Dy₂Zn(SO₄)₂(TeO₃)₂ [P1̄] was studied in r²SCAN, where its 5d orbital population per Dy atom (occupied states) equals 1.1, its mean energy of the filled dysprosium 5d states measured from the valence band edge equals -3.59 eV, its 3d orbital population per Zn atom (occupied states) equals 9.9, its mean energy of the filled zinc 3d states measured from the valence band edge equals -3.96 eV, its 5s orbital population per Te atom (occupied states) equals 1.3 and its mean energy of the filled tellurium 5s states measured from the valence band edge equals -7.77 eV.
manganese tin germanide (Mn₃Sn₂Ge) [P6/mmm] was studied in r²SCAN, where its ΔHf equals -0.02 eV per atom.
Within r²SCAN, intermetallic V₃Sn [Pm3̄n] is found to have a plasma frequency of 0.48 eV, an RMS Fermi velocity of 1.08 ×10⁵ m/s and a ρλ of 253 ×10⁻¹⁶ Ω m².
intermetallic Mg₂Co₃Sn [R3̄m] was studied in r²SCAN, where its N_3d(EF) of Co in states/(eV·Co atom) equals 0.36, its N_5s(EF) of Sn in states/(eV·Sn atom) equals 0.033 and its N_5p(EF) of Sn in states/(eV·Sn atom) equals 0.27.
intermetallic PdAgAu [C2] was studied in r²SCAN, where its ΔHf equals -0.12 eV per atom.
Within r²SCAN, Ca2SnGeN4 [Pmn21] (remark: elastically unstable) is found to have a second-order elastic constant C11 of 212 GPa, a second-order elastic constant C12 of 69.1 GPa, a second-order elastic constant C13 of 56.5 GPa, a second-order elastic constant C22 of 215 GPa, a second-order elastic constant C23 of 108 GPa and a second-order elastic constant C33 of 150 GPa.
Within r²SCAN, Ti5Ru4Zn [P4/mmm] is found to have a volume per atom of 14.6 Å3/atom.
intermetallic Pd₂Ag [I4/mmm] was studied in r²SCAN, where its real part of the dielectric constant at a wavelength of 633 nm equals -10 and its ε2 at 633 nm equals 17.